{"formula": "Al3PAs2", "sg": "P63mc, no. 186", "xc": "GFN1-xTB (tight binding)", "min. optical phonon freq. at Γ (imag. as negative) [cm-1]": 37.26}
{"formula": "Cd2ZnSeTe2", "sg": "I-4m2", "case": "+3.6% shear strain between [001] and [100]", "xc": "PBEsol", "min. optical phonon freq. at Γ (imag. as negative) [cm-1]": 37.36}
{"formula": "SrLaAuSTe2", "sg": "Cmcm, no. 63", "xc": "HISS", "calculated band gap [eV]": 1.69}
{"formula": "Cs2K2NaLi3Te4", "sg": "Fmm2, no. 42", "xc": "vdW-DF2", "ΔH_f [eV per atom]": -1.15}
{"formula": "Ga3AlAsSb3", "sg": "Pmm2, no. 25", "xc": "r2SCAN", "min. optical phonon freq. at Γ (imag. as negative) [cm-1]": 57.82, "average lattice thermal conductivity at 300 K [W/m-K]": 25.43, "directionally averaged lattice thermal conductivity at 300 K without isotope scattering [W/m-K]": 25.86}
{"formula": "Mg3PtPd2", "sg": "P4/mmm, no. 123", "xc": "HISS", "atomic volume [Å^3/atom]": 15.6}
{"formula": "Bi2As3P3S12", "sg": "Pm, no. 6", "xc": "PET-MAD-S 1.6+D3(BJ) (machine-learned potential)", "maximum phonon frequency at Γ (simulation cell) [cm-1]": 466.5}
{"formula": "Y2ScInN4", "sg": "Cmmm, no. 65", "xc": "PBEsol", "isotropic aggregate V_S [km s⁻¹]": 4.334, "elastic-constant Debye temperature T_D [K]": 605.1}